Simulation summary

According to r2SCAN+rVV10, dithorium oxide phosphate (Th$_{2}$O(PO$_{4}$)$_{2}$) (No. 64) has a volume per atom of 17 Å3/atom.
At the DFT-r2SCAN level, MnCoB$_{8}$ (No. 18) shows a maximum local magnetic moment of 1.17 μB, a μ$_{0M}$ of 0.40 T, an abs((N_↑ − N_↓)/(N_↑ + N_↓)) at E$_{F}$ of 56 % and an energy gain of the FM state over the most stable alternative spin configuration of 15 meV per magnetic atom.
According to DFT-PBE, CaTaO2N (Pmc21) has a volume per atom of 13 Å3/atom.
According to DFT-r2SCAN, HfMnSb (Pnma) has a maximum local magnetic moment of 3.37 μB, a μ$_{0M}$ of 0.00 T, an abs((N_↑ − N_↓)/(N_↑ + N_↓)) at E$_{F}$ of 0.0 % and an energy gain of the FM state over the most stable alternative spin configuration of -45 meV per magnetic atom.